DFT results

| Crystal | System | Theory | Remark | Result |
|---|---|---|---|---|
| gallium zinc oxide (amorphous, 2 Ga per 1 Zn) | O atom (bonded to 2 Ga and 1 Zn; 3.46 Å from the defect) at an O vacancy (charge +2; the missing O was bonded to 3 Ga; nearest metals Ga at 2.3 Å, Ga at 2.4 Å, Ga at 2.7 Å, Zn at 2.9 Å and Ga at 3.1 Å) | r²SCAN | such values missed their lab check; a learned potential made the glass; includes a lasting rearrangement of the glass | oxygen-17 quadrupolar coupling C_Q -6.52 MHz; quadrupole asymmetry parameter η 0.68 |
| amorphous In-Ga oxide (In:Ga = 2:1) | O atom (bonded to 3 In at 2.08 to 2.24 Å), defect-free, quenched sample 4 | HSE06 on r2SCAN geometries | such values missed their lab check; a learned potential made the glass | oxygen-17 quadrupolar coupling C_Q 6.13 MHz |
| indium gallium oxide (amorphous, 1 In per 5 Ga) | O atom (bonded to 2 In and 1 Ga; 3.19 Å from the defect) at interstitial H (charge -1; as H on metal; nearest metals Ga at 1.6 Å, Ga at 2.1 Å, In at 2.9 Å, Ga at 3.0 Å and Ga at 3.0 Å) | LAK on r2SCAN geometries | such values missed their lab check; a learned potential made the glass; usually not the lowest form at this charge | oxygen-17 quadrupolar coupling C_Q 4.45 MHz |
| amorphous InGaZnO_x (In/Ga/Zn molar ratio 2/1/1) | O atom (of a hydroxyl; neighbours Zn at 2.02 Å (which has 5 O), In at 2.19 Å (6 O), In at 2.56 Å (5 O); H at 0.981 Å; 0.98 Å from the defect) at two interstitial H from a split H2 (charge 0; as one H on metal and a hydroxyl; the metals nearest to either H are In at 1.7 Å, Zn at 2.5 Å, Ga at 2.6 Å, In at 2.6 Å and Ga at 3.0 Å) | r²SCAN | such values missed their lab check; a learned potential made the glass; the structure isn't a minimum in HSE06; the sign means little, as η is near 1 | oxygen-17 quadrupolar coupling C_Q 5.55 MHz; quadrupole asymmetry parameter η 0.91 |
| amorphous InGaZnO_x (In/Ga/Zn molar ratio 3/1/2) | O atom (bonded to 2 In and 2 Zn; 3.19 Å from the defect) at an O vacancy with one H 3.3 Å away (charge -1; as H on metal; the missing O was bonded to 3 In and 1 Zn; the metals nearest to the vacant site are In at 1.7 Å, In at 2.1 Å, In at 2.5 Å, In at 2.7 Å and Zn at 3.7 Å) | HSE06 on r2SCAN geometries | such values missed their lab check; a learned potential made the glass; it may ionize in a larger cell; metals trap two of the electrons, and in HSE06 such forms are almost never as stable as charge +1 | oxygen-17 quadrupolar coupling C_Q -1.61 MHz |
| a-InGaZnO₄ (cooling rate 3 K/ps) | O atom (bonded to 1 In, 1 Ga and 2 Zn; 3.57 Å from the defect) at interstitial H (charge +1; as a hydroxyl; nearest metals Ga at 2.4 Å, Zn at 2.5 Å, In at 2.9 Å, Zn at 3.0 Å and Ga at 3.3 Å) | r²SCAN | such values missed their lab check; a learned potential made the glass | oxygen-17 quadrupolar coupling C_Q 3.42 MHz; quadrupole asymmetry parameter η 0.72 |
| amorphous InGaZnO_x (In/Ga/Zn molar ratio 3/1/1) | O atom (bonded to 3 In and 1 Zn; 3.02 Å from the defect) at an O vacancy (charge 0; the missing O was bonded to 3 In and 1 Zn; nearest metals In at 1.8 Å, In at 2.1 Å, Zn at 2.4 Å, In at 2.4 Å and Ga at 2.9 Å) | LAK on r2SCAN geometries | such values missed their lab check; a learned potential made the glass | oxygen-17 quadrupolar coupling C_Q 3.02 MHz |
| gallium zinc oxide (amorphous, 1 Ga per 5 Zn) | O atom (bonded to 4 Zn; 2.83 Å from the defect) at an O vacancy holding one H (charge +1; as H on metal; the missing O was bonded to 5 Zn; nearest metals Zn at 2.1 Å, Zn at 2.1 Å, Zn at 2.4 Å, Zn at 2.4 Å and Zn at 2.8 Å) | r²SCAN | such values missed their lab check; a learned potential made the glass | oxygen-17 quadrupolar coupling C_Q 2.66 MHz; quadrupole asymmetry parameter η 0.14 |
| amorphous InGaZnO_x (In/Ga/Zn molar ratio 1/1/2) | O atom (bonded to 1 In and 3 Zn; 2.72 Å from the defect) at an O vacancy holding one H (charge -1; as H on metal; the missing O was bonded to 1 In and 3 Zn; nearest metals Zn at 1.7 Å, In at 1.8 Å, Zn at 2.2 Å, Zn at 2.5 Å and Zn at 3.5 Å) | HSE06 on r2SCAN geometries | such values missed their lab check; a learned potential made the glass; it may ionize in a larger cell; metals trap two of the electrons, and in HSE06 such forms are almost never as stable as charge +1 | oxygen-17 quadrupolar coupling C_Q -1.76 MHz |
| indium zinc oxide (amorphous, 1 In per 3 Zn) | O atom (bonded to 1 In and 3 Zn; 3.08 Å from the defect) at an O vacancy holding one H (charge +1; as H on metal; the missing O was bonded to 1 In and 3 Zn; nearest metals Zn at 2.0 Å, Zn at 2.1 Å, In at 2.4 Å, Zn at 2.8 Å and Zn at 3.4 Å) | r²SCAN | such values missed their lab check; a learned potential made the glass | oxygen-17 quadrupolar coupling C_Q 3.03 MHz; quadrupole asymmetry parameter η 0.54 |
| amorphous In-Ga-Zn oxide (In:Ga:Zn = 2:3:1) | O atom (bonded to 2 In and 1 Ga at 1.84 to 2.12 Å), defect-free, quenched sample 8 | r²SCAN | such values missed their lab check; a learned potential made the glass | oxygen-17 quadrupolar coupling C_Q 5.07 MHz; quadrupole asymmetry parameter η 0.69 |
| amorphous In-Ga-Zn oxide (In:Ga:Zn = 3:2:1) | O atom (bonded to 2 Ga and 1 Zn; to 1 In, 2 Ga and 1 Zn without the defect; 3.04 Å from the defect) at interstitial H (charge -1; as a hydroxyl; nearest metals Ga at 2.4 Å, In at 2.8 Å, In at 3.0 Å, In at 3.2 Å and Ga at 3.2 Å) | HSE06 on r2SCAN geometries | such values missed their lab check; a learned potential made the glass; it may ionize in a larger cell; metals trap two of the electrons, and in HSE06 such forms are almost never as stable as charge +1; includes a lasting rearrangement of the glass | oxygen-17 quadrupolar coupling C_Q -3.86 MHz |
| indium zinc oxide (amorphous, 1 In per 5 Zn) | O atom (bonded to 4 Zn at 1.91 to 2.24 Å), defect-free, melt-quenched sample 4 | r²SCAN | such values missed their lab check; a learned potential made the glass | oxygen-17 quadrupolar coupling C_Q 3.76 MHz; quadrupole asymmetry parameter η 0.38 |
| indium gallium oxide (amorphous, 1 In per 1 Ga) | O atom (bonded to 3 In; to 4 In without the defect; 1.53 Å from the defect) at an O vacancy holding one H (charge -1; as H on metal; the missing O was bonded to 3 In and 1 Ga; nearest metals Ga at 1.9 Å, In at 2.4 Å, In at 2.6 Å, In at 2.7 Å and In at 3.1 Å) | HSE06 on r2SCAN geometries | such values missed their lab check; a learned potential made the glass; it may ionize in a larger cell; metals trap two of the electrons, and in HSE06 such forms are almost never as stable as charge +1; includes a lasting rearrangement of the glass | oxygen-17 quadrupolar coupling C_Q 5.04 MHz |
| amorphous InGaZnO_x (In/Ga/Zn molar ratio 10/1/1) | O atom (bonded to 4 In at 2.17 to 2.23 Å), defect-free, melt-quenched sample 7 | HSE06 on r2SCAN geometries | such values missed their lab check; a learned potential made the glass | oxygen-17 quadrupolar coupling C_Q 2.53 MHz |
| indium gallium oxide (amorphous, 3 In per 1 Ga) | O atom (bonded to 3 In at 2.06 to 2.19 Å), defect-free, melt-quenched sample 6 | r²SCAN | such values missed their lab check; a learned potential made the glass | oxygen-17 quadrupolar coupling C_Q 5.21 MHz; quadrupole asymmetry parameter η 0.19 |